crystal; symmetry; system; theory; electron affinity χ [eV]; experiment
CO2(0 0 1) surface; P4_2/mnm; top layer CO2, then CO2, from the bulk band edges; HSE; 0.99; -
GeS4Si(1 1 0) surface; I-4; top layer a half layer of Ge, then S, from the bulk band edges; r²SCAN; 3.96; -
As4CdGe2Mg(1 1 0) surface; I-4; top layer As, then CdGe, from the bulk band edges; r2SCAN+rVV10; 4.47; -
α-MnSe(1 0 0) surface; -; top layer MnSe, then MnSe, from the bulk band edges; HSE; 2.86; -
Na5Al3F14; P4/mnc; (101) surface, ending in F over F and F, from the bulk band edges; HSE; 1.34; -
SrCaCoF7 (strontium calcium cobalt fluoride); Pnma; (1 0 0) face, top layer F, then CaF4, from the bulk band edges; r2SCAN+U; 5.92; -
Na3La9O3(BO3)8; P-62m; (10-12) surface, ending in O (out of O2B) over half a plane of O, LaO, OB (out of O2B) and NaLaO4B2, from the bulk band edges; HSE; 0.65; -
tetragonal CoH5Mg2(2 0 1) surface; -; top layer 2 H (out of CoH4), then a half layer of Mg, CoH2 (out of CoH4) and Mg2H2, from the bulk band edges; HSE; 2.62; -
tetragonal scheelite BiO4V(0 0 1) surface; -; top layer 2 O, then BiV, from the bulk band edges; HSE; 4.61; -
O8ScSe2V(0 1 0) surface; P2_1/c; top layer O, then Sc, from the bulk band edges; HSE; 3.65; -
ZnS (zinc sulfide); P6_3mc; (11-20) face, top layer ZnS, then ZnS, from the bulk band edges; r²SCAN; 3.62; ZnS (zincblende, F-43m): electron affinity = 3.9 eV
CuTaO3 (copper tantalum oxide); C2/m; (1 1 -1) face, top layer Cu, then O, from the bulk band edges; r²SCAN; 4.01; -